Within PBEsol, beta-cobalt (spins up-up-down-down) (remark: doubtful) is found to have an energy relative to the parallel start of 152.1 meV per Co atom.
CoGa2S4 (space group I-4) (spins up-up-down) was studied in PBE0 (remark: doubtful: the k-mesh, or the interpolation on it, may be too coarse), where its energy relative to the parallel start equals 0.948 meV per Co atom.
Within BEEF-vdW, Co4Si (space group I4/m) (spins up-up-down) (remark: doubtful) is found to have an energy relative to the parallel start of 69.29 meV per Co atom.
cobalt oxyfluoride (space group P41212) (spins up-down-up-down) was studied in LDA (remark: doubtful), where its energy relative to the parallel start equals -26.90 meV per Co atom.
Within BEEF-vdW, IrRhCoCu (space group P3m1) (spins up-up-down-down) (remark: doubtful) is found to have an energy relative to the parallel start of 258.4 meV per Co atom.
Na2CoSe2 (space group Ibam) (spins 120° spiral) was studied in LDA (remark: doubtful), where its energy relative to the parallel start equals 3.079 meV per Co atom.
Within PBEsol, Co2NiGa (space group P4/mmm) (spins up-down-up-down) (remark: doubtful) is found to have an energy relative to the parallel start of 84.99 meV per Co atom.
Within r2SCAN, Ca2Co3Cd (space group R-3m) (spins up-up-down) (remark: doubtful) is found to have an energy relative to the parallel start of 224.3 meV per Co atom.
Within BEEF-vdW, CoPd2 (space group Immm) (spins up-up-down-down) (remark: doubtful) is found to have an energy relative to the parallel start of 60.59 meV per Co atom.
Within PBEsol, L10 CoPt (space group P4/mmm) (spins 120° spiral) (remark: doubtful) is found to have an energy relative to the parallel start of 198.4 meV per Co atom.